Crystal  Space group  System  Theory  Remark  Result
one Ni atom on free-standing pristine monolayer 1H-MoS2, at 6% biaxial tension  -  where it lands, in a periodic sheet of 81 atoms  r2SCAN+rVV10  -  highest filled level relative to the vacuum (on the atom's side) -5.74 eV; lowest empty level relative to the vacuum (on the atom's side) -5.19 eV
gas-phase reaction VMe4 → VMe3 + Me  -  -  a collision-limit estimate on ωB97M(2)//PBE0-D3(BJ)  not checked against measurements  log10 of an upper bound on the high-pressure rate constant in s⁻¹ (200 °C) -7.2; log10 of an upper bound on the high-pressure rate constant in s⁻¹ (300 °C) -2.8; log10 of an upper bound on the high-pressure rate constant in s⁻¹ (400 °C) 0.3
wurtzite gallium nitride  P6<sub>3</sub>mc  Pb<sub>Ga</sub> center, defects of charge +1 at 1 × 10²⁰ cm⁻³, no scattering by free electrons or holes  HSE06 (partly with r2SCAN force constants) + T-matrix and Boltzmann transport  the same calculation in r2SCAN missed its lab check on dopants that give free carriers; the defect's scattering is probably a little low; from a small supercell, whose images affect the defect strongly  mean phonon-defect scattering rate from the force-constant change alone (1 THz) 0.013 ns⁻¹; mean phonon-defect scattering rate from the force-constant change alone (1.5 THz) 0.079 ns⁻¹; mean phonon-defect scattering rate from the force-constant change alone (2 THz) 0.29 ns⁻¹; mean phonon-defect scattering rate from the force-constant change alone (3 THz) 2.3 ns⁻¹; mean phonon-defect scattering rate from the force-constant change alone (4 THz) 28 ns⁻¹; mean phonon-defect scattering rate from the force-constant change alone (6 THz) 22 ns⁻¹
β-Si3N4(0001) with 6.0 NH2 and 6.0 NH per nm²  -  etch step (*N)2SiF2 + H2(g) → (*N)SiHF2 + *NH (H2 breaking the Si-N back bond; once the site has reacted with 1 HF; the site also has a dative bond to *NH2), 1.50 nm² cell  ωB97M-V//r2SCAN+rVV10  r2SCAN+rVV10 missed its lab check on barriers; other bonds change too  reverse barrier 1.89 eV
gaseous Ru(allyl)Cl(CO)  -  name: (allyl)(carbonyl)chlororuthenium  binary-encounter-Bethe (BEB) theory on Hartree-Fock orbitals with an ωB97M-V threshold  not checked against measurements; Hartree-Fock's electronic state may differ from DFT's  total electron-impact ionization cross section at 10 eV 0.223 Å²; total electron-impact ionization cross section at 12 eV 0.844 Å²; total electron-impact ionization cross section at 15 eV 2.64 Å²; total electron-impact ionization cross section at 20 eV 6.06 Å²; total electron-impact ionization cross section at 30 eV 11.5 Å²; total electron-impact ionization cross section at 50 eV 16.2 Å²
reaction Ni(tmeda)Cl* + AlH3Cl* → NiH(tmeda)Cl* + AlH2Cl* on Al/Ni-terminated NiAl(110)  -  tmeda: tetramethylethylenediamine  harmonic transition-state theory on optB88-vdW//rev-vdW-DF2  the same calculation in rev-vdW-DF2 missed its lab check on barriers; the path may rise further; only an estimate, as no saddle converged; further bonds break past the saddle  log10 of the forward rate constant in s⁻¹ (200 °C, per site at unit coverages) -11.8; log10 of the forward rate constant in s⁻¹ (300 °C, per site at unit coverages) -7.4; log10 of the forward rate constant in s⁻¹ (400 °C, per site at unit coverages) -4.3; log10 of the backward rate constant in s⁻¹ (300 °C, per site at unit coverages) -9.7
bare Cu(111) surface  -  benzenethiol adsorbed, 0.88 nm² of surface per supercell  r2SCAN+rVV10  -  shortest distance from the molecule's S to the surface's Cu 2.39 Å; net Bader charge of the adsorbed molecule 0.06 e
CH-substituted 1T-HfS<sub>2</sub> single layer, CH on the S sublattice, free-standing  -  -  rev-vdW-DF2  such values missed their lab check  transition level above valence band (+1/-1) 0.24 eV; transition level below conduction band (+1/-1) 0.98 eV; transition level relative to the vacuum level (+1/-1) -6.27 eV
an isolated pair of neutral Ba and Pt atoms  -  lowest electronic state found, classical scattering by the repulsive part of the potential, by centre-of-mass energy  scalar-relativistic CCSD(T)  not checked against measurements  momentum-transfer cross section (at 100 eV) 5.65 Å²; momentum-transfer cross section (at 300 eV) 3.84 Å²
Al at the Σ5 (210)[001] symmetric tilt grain boundary in fcc Ir  -  1.21 solute atoms per nm²  RPBE  the same calculation in r2SCAN missed its lab check  segregation energy from its most stable site in bulk Ir (negative if bound) (most stable site) -0.39 eV
La-doped wurtzite Al<sub>0.67</sub>Sc<sub>0.33</sub>N with La on 8.33% of cation sites  -  (0001)-oriented film at -3% biaxial strain, single Al<sub>28</sub>Sc<sub>16</sub>La<sub>4</sub>N<sub>48</sub> special quasirandom structure, lowest unconstrained polarization-switching path found for 48 formula units  r2SCAN  not checked against measurements  switching barrier 50.2 meV per formula unit
Br_Al defect in the topmost plane of the Al-terminated (110) surface of Al<sub>3</sub>Ta  -  relaxed Br position: off-site  rev-vdW-DF2  -  height of Br above the clean surface's top atoms 1.36 Å; displacement of Br from the lattice site 2.00 Å; distance from Br to the nearest Al 2.39 Å; distance from Br to the nearest Ta 2.90 Å; Bader charge of Br -0.73 e; largest displacement of a host atom 0.23 Å
delta-ZnCl<sub>2</sub> (100)  -  reaction Zn(N2H4)* + 2 Cl* → Zn vacancy + ZnCl2(N2H4)(g) at a top Zn atom (originally bonded to 4 Cl), periodic surface cell, 1.82 nm² in area  ωB97M-V//r2SCAN+rVV10  not checked against measurements  desorption energy of the etch product 2.37 eV
amorphous SiO<sub>2</sub> surface with an OH density of 4.1 nm⁻²  -  MoO2Cl2 adsorbed on a full inhibitor layer of butyltrihydroxysilane (bound by Si(nBu)(OH)3 + H* → SiC4H11O2* + H2O; 2.8 per nm²), 1.45 nm² of surface per supercell  transition-state theory on ωB97M-V//r2SCAN+rVV10  not checked against measurements; one patch of a glass that a learned potential made; the slab has a lower form; with estimated vibrations  Arrhenius activation energy of molecular desorption (400 °C) 1.05 eV; log10 of the rate constant of molecular desorption in s⁻¹ (250 °C) 7.9; log10 of the rate constant of molecular desorption in s⁻¹ (400 °C) 10.2; log10 of the rate constant of molecular desorption in s⁻¹ (550 °C) 11.6
S at the asymmetric 82° grain boundary (-1 3 -2)/(-1 0 1) in C54 TiSi2  -  lowest arrangement found, 4.97 solute atoms per nm², with a the shortest axis and c the longest  r2SCAN  the solute changed the boundary's structure; a lower structure may exist  shortest S-Si distance 2.21 Å; mean Voronoi volume of the S solute atoms 16.8 Å³
T-phase (P42/nmc) HfO<sub>2</sub> (001) film with 4 layers of metal ions and vacuum on both sides  -  indexed in a 3.6 × 3.6 × 5.2 Å basis, double-sided H<sub>2</sub>O adsorption, 2 per side per 25 Å² cell  r2SCAN+rVV10  not checked against measurements; the film left that phase as it relaxed, and what it became depends on the search  mean bond length in cation layer 1 (counted from the surface, mean of both faces) 2.128 Å; mean bond length in cation layer 2 (counted from the surface, mean of both faces) 2.129 Å
Sb-doped Si (Fd-3m, 3.9×10²⁰ cm⁻³, 0.781 at.% substitutional Sb)  -  periodic dopants in the neutral charge state, lattice vectors of the r2SCAN-relaxed undoped host, spin-orbit effects omitted  HSE06 on r2SCAN geometries  this method missed its lab check  Fermi level above the valence band edge 1.284 eV; optical effective mass of the electrons 0.332 m_e; unscreened plasma energy 1.27 eV
gaseous SnPhCl3  -  name: trichloro(phenyl)tin  r2SCAN-D4//ωB97X-D3(BJ)  not checked against measurements  vertical ionization energy 9.62 eV; adiabatic ionization energy 9.37 eV; vertical electron affinity 0.47 eV; adiabatic electron affinity 1.99 eV; anion vertical detachment energy 3.25 eV
cubic diamond (carbon)  -  Sr<sub>C</sub> center, net charge -1, 1 unpaired e⁻, 1E20 defects/cc, free-carrier scattering omitted  r2SCAN + T-matrix and Boltzmann transport  this method missed its lab check on dopants that give free carriers; leaves out scattering by the defect's spin or reorientation; its structure depends on the supercell's size  lattice thermal conductivity at 300 K (with only the defect's mass change) 568 W/(m K); lattice thermal conductivity at 300 K (with only the defect's force-constant change) 438 W/(m K)
Na_i in a-C:H with 36 at.% H  -  defect charge 0, energetically preferred site of each cell, arithmetic mean over cells  DD-PBE0 on r2SCAN geometries  not checked against measurements; the glass is a bond-switching model  solution energy (against a free Na atom) -0.28 eV
atomic aluminum adsorbed as a layer on Rh(211)  -  slab area 1.07 × 10⁻¹⁴ cm² per cell  rev-vdW-DF2  not checked against measurements  mean formation energy per adsorbate (16.9 per nm², against Al(s)) -1.16 eV
gas-phase dissociative electron attachment e⁻ + iPrCpH → iPrCp + H⁻  -  parent molecule: 1-isopropylcyclopentadiene  ωB97M-V//ωB97X-D3(BJ)  not checked against measurements  thermochemical threshold energy at 0 K 2.63 eV
InGaZnO<sub>4</sub> with an amorphous structure  -  Zn atom (with a share of the trapped electrons; neighbours O at 1.91 and 1.93 Å; nearest metal In at 2.62 Å; 4.95 Å from the defect) at interstitial H (charge -1; as a hydroxyl; nearest metals In at 2.6 Å, Zn at 2.6 Å, Ga at 2.7 Å, Ga at 2.8 Å and In at 3.0 Å)  r2SCAN  such values missed their lab check; a learned potential made the glass; metals trap two of the electrons, and in HSE06 such forms are almost never as stable as charge +1; includes a lasting rearrangement of the glass  quadrupole coupling C_Q of ⁶⁷Zn 40.6 MHz; field-gradient asymmetry η 0.14
CH3C(CH2)CH2 adsorbed on Si-terminated tetragonal WSi2(112)  -  -  rev-vdW-DF2  -  shortest bond from adsorbate C to surface Si 1.95 Å; longest C-C bond length within the adsorbate 1.55 Å